First-principles data

* anticotunnite Li2O: DFT-r2SCAN longest Li–X distance (X = first-shell neighbor) 2.074 Å